- Pd₂Zn (Pnma, #62), r2SCAN cell and atomic positions, with c > a > b: r²SCAN + Boltzmann transport with a constant mean free path (remark: this method missed its lab check; the bands' parts of the mean Hall coefficient nearly cancel, so unequal scattering could change even its sign) apparent carrier density from the size of the mean Hall coefficient at 295 K 3.53 ×10²² cm⁻³, Hall mobility at 295 K per nm of mean free path 1.03 cm²/(V s)
- NiBr₂ (R3̄m, #166): rev-vdW-DF2 (remark: not checked against measurements; open d shells are described poorly without a U) harmonic enthalpy of formation at 298 K (from solid Ni and Br2 gas at 1 bar) -0.579 eV/atom
- reaction SnF₄(C₂H₄)(g) → SnF₄(g) + C₂H₄(g): PBE0-D3(BJ)//ωB97X-D3(BJ) (remark: not checked against measurements) bond dissociation energy at 0 K 0.37 eV
- chlorinated monoclinic HfO2(-111), with 9.2 Cl per nm², reaction Hf(PEt3)* + PEt3(g) → Hf(PEt3)2* at a top Hf atom (originally bonded to 4 O and 3 Cl), 1.31 nm² cell: ωB97M-V//r²SCAN+rVV10 (remark: not checked against measurements; a state may be metastable; crowded by its periodic images; includes the strain of a crowded layer; may include a rearrangement of the surface) reaction energy of the ligand's uptake -1.28 eV
- aqueous [MoF2(OH)(H2O)3], octahedral, quartet: ωB97M-V/SMD//B3LYP-D4 with no outer waters lowest Wiberg bond order from Mo to F 0.50, highest Wiberg bond order from Mo to F 0.51, Wiberg bond order from Mo to hydroxide 0.62, lowest Wiberg bond order from Mo to water 0.25, highest Wiberg bond order from Mo to water 0.28
- substrate-free ZrO₂ film 3 cation layers thick, cut parallel to the (101) plane of the tetragonal P42/nmc crystal, (a, b, c) = (3.6, 3.6, 5.2) Å for indexing, 2:1 F-for-O exchange on both faces, 4 O replaced per face per 45 Å² cell: r²SCAN on r²SCAN+rVV10 geometries (remark: not checked against measurements; it may have no barrier to the lower form; only metastable) surface energy (mean of both faces, relative to the crystal and free HF and H2O at 0 K) -0.85 J/m2, energy relative to the bulk monoclinic (P21/c) phase and free HF and H2O at 0 K -324.8 meV per cation, energy change from the bare film (per O replaced by 2 F, taking up HF and giving off H2O, negative if favorable) -1.478 eV, magnitude of the difference between its faces' vacuum levels 0.00 eV
- BaZrO₃ crystallized in a perovskite lattice, (110) film at -2% biaxial strain, space group Imma, pseudocubic axes a ≤ b: LDA (remark: the same calculation in PBEsol on the r2SCAN+rVV10 structure missed its lab check) optical permittivity along a 4.97, optical permittivity along b 4.97, optical permittivity along c 4.93
- perovskite BaSnO3, (110) film at 0% biaxial strain, space group Pm-3m: r²SCAN+rVV10 (remark: not checked against measurements) strain energy relative to the stress-free cell 0.1 meV per formula unit, mean in-plane stress (positive if tensile) 0.0 GPa
- ferroelectric Pca21 HfO₂ with the Al_Hf–V_O pair at a head-to-tail 90° (011) domain wall, a twin that exchanges b and c, by the operation (a,c,b), charge +1, defect at (0, 0, 0) and (0.25, -0.25, -0.25) of the non-polar parent's cell, 3-fold O site, one defect per 74 Å² of wall: r²SCAN+rVV10 shortest bond of Al (at its best place at the wall) 1.82 Å, Bader charge of Al (at its best place at the wall) 2.58 e, shortest bond of Al (in its preferred domain) 1.87 Å, Bader charge of Al (in its preferred domain) 2.59 e
- O vacancy near the interface of Hf₀.₅Zr₀.₅O₂/SiO₂ on Si(001), 4.6 Å into the amorphous Hf0.5Zr0.5O2 from interface 2, the first interface of SiO2 with Hf0.5Zr0.5O2, total charge +1, reaction: H in the O vacancy → the vacancy + H on a nearby anion: r2SCAN (remark: one path at one site in one model; an end point may not be fully relaxed; the reactants have a lower arrangement; the end differs between HSE06 and r2SCAN; not checked against measurements) reaction energy (final less initial state) 1.58 eV
- the sixth intermediate in the aqueous cleavage of the Si-N bond of Si(CH3)(NH2)2-NHSiH3 (a cluster model of SiCN) by HF, 3 further explicit waters, etchant at 1 mol/L, associative path; at this point: adduct: B3LYP-D4/C-PCM Si-N distance (bond to the leaving group) 2.063 Å
- polar orthorhombic (Pca21) ZrO₂ with Lu on 6.25% of the cation sites and Nb on 6.25% of the cation sites, zero pressure, single Zr₂₈Lu₂Nb₂O₆₄ SQS realization, uniform (no nucleation or domain walls) switching via Pbcm with through-plane O displacement past the cations: r²SCAN+rVV10 mean travel of the anions relative to the cations 0.697 Å, effective charge of an anion over its travel -2.02 e
- pristine Mo(110), Mo(CO)6 adsorbed on a full inhibitor layer of bis(dimethylamino)dimethylsilane (bound by SiMe2(NMe2)2 → SiC6H17N2* + ½ H2; 2.0 per nm²), 1.54 nm² supercell: r²SCAN+rVV10 (remark: not checked against measurements) molecular adsorption energy (negative if bound) -0.51 eV
- gas-phase protolysis MoOCl4 + (CH3)2NNH2 → MoO(CH3N(CH3)NH)Cl3 + HCl: ωB97M-V//ωB97X-D3(BJ) Eckart tunneling factor at the highest transition state (100 °C) 1, Eckart tunneling factor at the highest transition state (200 °C) 1, Eckart tunneling factor at the highest transition state (300 °C) 1, Eckart tunneling factor at the highest transition state (400 °C) 1
- AlSb (F4̄3m, #216), coherent (111) twin boundary, rotation twin, in-plane biaxial strain of −2%: LDA on r²SCAN geometries (remark: not checked against measurements) fault energy 4.2 mJ/m²
- acidic Ge–N hydrolysis of Ge(OH)₃-NH₂ (oxidized Ge nitride surface cluster) with H₃O⁺(aq), microsolvated by 3 extra waters, 1 mol/L etchant, associative route: LC-ωPBE-D3(BJ)/SMD//B3LYP-D4 (remark: this method missed its lab check; the change with temperature is unreliable) log10 of the Eyring rate per bond in s⁻¹ (80 °C, 1 mol/L of etchant) 5.8, log10 of the Eyring rate per bond in s⁻¹ (160 °C, 1 mol/L of etchant) 6.4